Task: estimate the r2SCAN meta-GGA result for tetragonal LaIr₄Zn₈ [I4/mmm, #139].
Answer: electrons per atom (filled shells, La 5d) 2.6, band centre from the Fermi level (filled shells, La 5d) -3.22 eV, electrons per atom (filled shells, La 4f) 0.2, band centre from the Fermi level (filled shells, La 4f) -2.39 eV, electrons per atom (filled shells, Ir 5d) 8.5 and band centre from the Fermi level (filled shells, Ir 5d) -2.70 eV

Q: What does r2SCAN meta-GGA give for Ba2CrUS6 [C2/m]?
A: The volume is 24 Å³ per atom.

Task: estimate the HSE06 hybrid DFT result for triclinic Dy₂Co(SO₄)₂(TeO₃)₂ [P1̄, #2] (remark: 4f levels left out).
Answer: calculated least direct gap 4.80 eV and calculated band gap with spin-orbit coupling 4.73 eV

Task: estimate the r2SCAN+rVV10 result for tetragonal Tl₂PdI₄ [P4/mmm, #123].
Answer: energy above hull 35 meV/atom, cohesive energy 2.63 eV/atom, density 6.14 g/cm³ and formation energy with spin-orbit coupling -0.440 eV/atom

Q: What does r2SCAN meta-GGA give for monoclinic Li₃Dy₂ErSe₆ [C2/m, #12]?
A: The mean electron mass is 0.44 electron masses.

Q: What does r2SCAN meta-GGA give for Y2RuSn [P4/mmm]?
A: The field gradient Vzz (Sn) is -16.5 ×10²¹ V/m² and the field gradient's asymmetry (Sn) is 0.00.

Task: estimate the r2SCAN+SOC result for tetragonal Rb₂KRhF₆ [I4/m, #87].
Answer: valence split off energy 0.24 eV, valence spin splitting 0.00 meV, valence spin splitting coefficient α 0.00 eV Å, conduction spin splitting 0.00 meV and conduction spin splitting coefficient α 0.00 eV Å

Task: estimate the r2SCAN meta-GGA result for MnRu4Ge3 [I4/mmm].
Answer: net moment 0.0 μB per atom

Q: What does r2SCAN meta-GGA give for orthorhombic CrFeB [Fmmm, #69]?
A: The volume is 9 Å³ per atom.

Task: estimate the r2SCAN meta-GGA result for monoclinic Na₃U₂PuN₆ [C2/m, #12].
Answer: electron density of states mass 9.1 m_e, effective density of conduction states at 300 K 6.9e+20 per cm³, distance to the next conduction band of its spin 0.00 eV, distance to the conduction bottom of the other spin 0.16 eV, hole mass 49 m_e and hole density of states mass 13 m_e

Q: What does r2SCAN+rVV10 give for trigonal Mg₂ZrN₂ [P3̄m1, #164]?
A: The mean Bader charge (Mg) is 1.03 e, the mean Bader charge (Zr) is 2.21 e and the mean Bader charge (N) is -2.14 e.

Q: What does r2SCAN meta-GGA give for orthorhombic CdAs [Pbca, #61]?
A: The volume is 24 Å³ per atom.

Task: estimate the r2SCAN meta-GGA result for tetragonal Mg₅Zn₂Sn [I4/mcm, #140].
Answer: mean Bader charge (Mg) 1.44 e, mean Bader charge (Zn) -2.19 e and mean Bader charge (Sn) -2.84 e

Q: What does r2SCAN meta-GGA give for tetragonal LaYSn₆ [P4/mmm, #123]?
A: The reflectance (450 nm) is 69 %, the reflectance (550 nm) is 72 %, the reflectance (633 nm) is 72 % and the reflectance (650 nm) is 72 %.

Task: estimate the HSE06 hybrid DFT result for BaSr5Bi4 [C2/m].
Answer: calculated band gap with spin-orbit coupling 0.07 eV

Task: estimate the r2SCAN shifted to the HSE06 gap result for Rb2LiScF6 [Fm-3m].
Answer: onset of direct absorption at 10 per μm 9.58 eV, direct absorption at 589 nm 0.00 per μm and efficiency of an ideal solar cell 0.5 μm thick by direct absorption 0.0 %

Q: What does r2SCAN meta-GGA give for hexagonal Ti₃C₂P [P6₃/mmc, #194]?
A: The absorption of a small sphere in water (400 to 700 nm) is 13 μm²/μm³ and the absorption of a small sphere in water (700 to 1350 nm) is 4.7 μm²/μm³.

Q: What does r2SCAN meta-GGA give for hexagonal TiFeGe [P6̄2m, #189]?
A: The mean Bader charge (Ti) is 1.36 e, the mean Bader charge (Fe) is -0.17 e and the mean Bader charge (Ge) is -1.18 e.

Task: estimate the r2SCAN meta-GGA result for tetragonal AmCmV₂O₈ [I4̄m2, #119].
Answer: largest spin moment within a sphere 6.44 μB, mean spin splitting in the top 1 eV of filled states 0.004 eV, mean spin splitting in the bottom 1 eV of empty states 0.005 eV and best other order less best altermagnet -0.1 meV per magnetic atom

Q: What does r2SCAN+U shifted to the HSE06 gap give for Ca2V3O8 [P63]?
A: The refractive index at long wavelengths is 2.09, the electronic permittivity is 4.37, the refractive index at 589 nm is 2.17, the birefringence at long wavelengths is 0.182, the birefringence at 589 nm is 0.218 and the Abbe number is 18.

Task: estimate the r2SCAN+SOC result for rhombohedral KSb₂O₄H₂Te₂ [R3̄, #148].
Answer: valence spin splitting 0.00 meV, valence spin splitting coefficient α 0.00 eV Å, conduction spin splitting 0.00 meV and conduction spin splitting coefficient α 0.00 eV Å

Task: estimate the r2SCAN+rVV10 result for C9H19NO7 [P1].
Answer: field gradient Vzz (N) -0.27 ×10²¹ V/m², field gradient's asymmetry (N) 0.71, quadrupole coupling size (N) 0.135 MHz and highest NQR line (N) 0.126 MHz

Task: estimate the r2SCAN meta-GGA result for cubic NaLiTlSb [F4̄3m, #216].
Answer: energy above hull 41 meV/atom, cohesive energy 2.25 eV/atom, density 6.06 g/cm³ and formation energy with spin-orbit coupling -0.419 eV/atom

Task: estimate the r2SCAN+rVV10 result for rhombohedral Na₂TlScBr₆ [R3, #146].
Answer: mean electron mass 5.00 electron masses